Calculated properties

V6Al2C [Immm] was studied in DFT-r2SCAN, where its log moment slope with log volume equals 13.2 and its hydrostatic bulk modulus equals 163 GPa.
Within r²SCAN+rVV10, Pb2Sn3S8 [C2/m, #12] is found to have a distance to the next valence band of 0.44 eV.
Within DFT-r2SCAN, LaCu13 [Fm-3c, #226] is found to have a plasma frequency of 4.84 eV, a rms Fermi velocity of 6.01 ×10⁵ m/s and a resistivity times mean free path of 13.4 ×10⁻¹⁶ Ω m².
TlRu(PO4)2 [R-3, #148] was studied in DFT-r2SCAN, where its nearest neighbours (P–O) equals 1.49 Å, its nearest neighbours (Ru–O) equals 1.93 Å and its nearest neighbours (Tl–O) equals 2.98 Å.
Ti2RhGe2 [P4/mbm, #127] was studied in DFT-r2SCAN, where its mean interband ε2 from 800 to 2500 nm equals 33.
PdPtSi2 [P21/m] was studied in DFT-r2SCAN, where its plasma frequency equals 4.94 eV, its rms Fermi velocity equals 7.64 ×10⁵ m/s, its resistivity times mean free path equals 16.0 ×10⁻¹⁶ Ω m², its lowest plasma frequency equals 4.32 eV, its highest plasma frequency equals 5.36 eV and its resistivity times mean free path along best axis equals 13.5 ×10⁻¹⁶ Ω m².
Within r²SCAN+rVV10, CaAcPS [R3m] is found to have an energy above hull of 91 meV/atom, a cohesive energy of 5.19 eV/atom, a density of 5.00 g/cm³ and a formation energy with spin-orbit coupling of -2.024 eV/atom.
Ti3TaFe8 [R3m, #160] was studied in DFT-r2SCAN, where its resistivity times mean free path along worst axis equals 15.0 ×10⁻¹⁶ Ω m² and its spin polarisation of current equals 4 %.
Ca2Mg3Sn4 [Cmce, #64] was studied in DFT-r2SCAN, where its interband ε2 (0.5 eV) equals 127, its interband ε2 (0.75 eV) equals 71, its interband ε2 (1 eV) equals 34, its interband ε2 (1.25 eV) equals 17, its interband ε2 (1.5 eV) equals 9.5 and its interband ε2 (2 eV) equals 11.
Ti6AlSn [P-6m2, #187] was studied in DFT-r2SCAN, where its states at Fermi level with spin-orbit coupling equals 0.66 per eV per atom.
Within r²SCAN+rVV10, C13H11CuNO4 [Cc] is found to have a field gradient Vzz (N) of -4.19 ×10²¹ V/m², a field gradient's asymmetry (N) of 0.75, a quadrupole coupling size (N) of 2.07 MHz, a highest NQR line (N) of 1.94 MHz, a field gradient Vzz (Cu) of -6.79 ×10²¹ V/m² and a field gradient's asymmetry (Cu) of 0.34.
Within DFT-HSE06, BaSn2S4 [Pnma, #62] is found to have a theoretical band gap of 2.04 eV.